DFT results

the reaction OH* → H* + O* on Co/Si-terminated CoSi(100) precovered with 15.4 Si per nm² (lateral cell area: 1.17 nm²) was studied in optB88-vdW//rev-vdW-DF2 (remark: the same calculation in rev-vdW-DF2 missed its lab check on clean surfaces' barriers; the surface itself rearranges; the layer rearranges into a higher form than its reference, and a lower one may exist; the barrier may be too high, as the path starts above the reactants' lowest state), where its reverse barrier height, E_b,rev, from products at infinite separation on the surface equals 1.86 eV.
A C atom (bonded to 4 Si at 1.83 to 2.06 Å; 1.8 Å from the defect's centre; 1.1 Å into the 4H-SiC from the interface at the Si face (0001) of 4H-SiC) at a Si dangling bond (backed by three C) (charge +1; 1.0 Å into the 4H-SiC from the interface at the Si face (0001) of 4H-SiC) in a stack of SiO2 on the polar faces of 4H-SiC (model 3) was studied in PBEsol ΔSCF on HSE06 geometries (remark: atoms' shifts narrowly missed their lab check; one small model of the interface), where its C 1s core-level shift relative to the same atom in the defect-free structure equals 0.90 eV, its initial-state contribution to the C 1s core-level shift relative to the same atom without the defect equals 1.03 eV and its final-state component of the C 1s CLS vs. the same atom in the defect-free cell equals -0.13 eV.
Within HSE06 on r2SCAN geometries, an O atom (bonded to 2 Ga and 1 Zn at 1.83 to 1.90 Å) in underdense amorphous InGaZnO₄ of density 4.75 g/cm³ (pristine, quenched model 8) (remark: such values missed their lab check; a learned potential made the glass; the sign means little, as η is near 1) is found to have a C_Q(¹⁷O) of 5.65 MHz.
The reaction [C2H3O2]* + Mo(NtBu)2(NMe2)2 → NMe2* + [C2H3O2]Mo(NtBu)2(NMe2) (Mo(NtBu)2(NMe2)2 = bis(tert-butylimido)bis(dimethylamido)molybdenum) at a full inhibitor layer of acetic acid (bound by AcOH + NH2* → C2H3O2* + NH3; 4.3 per nm²) on amorphous Si₃N₄ with 4.3 NH₂ and 4.3 NH per 100 Å² of surface (1.16 nm² slab cell, gas phase at 10 Pa) was studied in transition-state theory on r2SCAN+rVV10 (remark: not checked against measurements; an unconfirmed saddle; crowded by its periodic images; its edge-sharing tetrahedra may be unusually reactive; one patch of a glass that a learned potential made; other bonds change too; the slab has a lower form; with estimated vibrations), where its lg(A/s⁻¹) for the forward reaction of the adsorbed reactant, T = 250 °C equals 10.7 and its log10 of the forward rate constant from the adsorbed state (s⁻¹) at 250 °C equals -11.4.
Within rev-vdW-DF2, the elementary step CHNH* + * → CNH* + H* on NbSi₂(101̄2) with Si termination is found to have a stretched C-H bond length in the TS geometry (bond breaking) of 1.51 Å, an imaginary frequency of the transition state (magnitude, rigid slab) of 992 cm^-1, a net QTAIM charge on the adsorbate in the transition state of -1.83 e and a ZPE difference between transition state and initial state of -0.16 eV.
Cl transfer to the surface (MoO₂Cl₂* → MoO₂Cl* + Cl*) on the Si-terminated (112) slab of tetragonal MoSi₂ with a preadsorbed O layer of 7.3 atoms nm⁻² (lateral cell area: 1.24 nm²) was studied in harmonic transition-state theory on r2SCAN+rVV10//rev-vdW-DF2 (remark: the same calculation in rev-vdW-DF2 missed its lab check on clean surfaces' barriers; the layer has a lower arrangement that the search missed; the surface itself rearranges; may include a further rebuilding of the surface; may be too fast, as any rise to the separated fragments isn't counted), where its log10 of the reactive uptake coefficient at 300 °C, excluding site blocking by the layer equals 0.0.
the gas-phase reaction MoO2(NEt2)2 → MoO2(NEt2) + NEt2 was studied in r2SCAN-D4//PBE0-D3(BJ) (remark: not checked against measurements), where its bond strength as the dissociation enthalpy at T = 298 K equals 315.6 kJ mol⁻¹.
Within scalar-relativistic PBE0, the P + Cr system (two neutral atoms in free space) (energy: CM frame, scattering: classical, potential: repulsive part, state: lowest found) (remark: not checked against measurements) is found to have a momentum-transfer cross section at 100 eV of 3.05 Å², a momentum-transfer cross section at 300 eV of 1.83 Å², a momentum-transfer cross section at 1000 eV of 0.864 Å² and a momentum-transfer cross section at 3000 eV of 0.388 Å².